Computed values

compound, space group, method, result
orthorhombic In3 Nd2 Zn2, "Cmcm, no. 63", isotropic Eliashberg theory in r2SCAN, "superconducting critical temperature Tc (isotropic Migdal–Eliashberg, r2SCAN) 0.0 K"
orthorhombic Ag2 S2 Sn1 Te1, "Cmc21, no. 36", HSE06+D3, HSE06 maximum zone-center phonon frequency without the non-analytical term correction 380 1/cm; fraction of the total IR intensity in the strongest line (HSE06) 26 %; IR intensity of the strongest mode (HSE06) 288 km/mol per formula unit; HSE06 total integrated infrared absorption intensity per unit volume 7.01 km/mol per Å³; HSE06 frequency of the most intense IR mode 380 1/cm
monoclinic Ag1 Al1 Cd2 S2 Se2, "Cm, no. 8", r2SCAN+rVV10, formation energy from the elements -0.71 eV atom⁻¹
monoclinic Hf1 Mo1 Sb4, "Cm, no. 8", DFT-LDA, G 70 GPa; E-modulus 173 GPa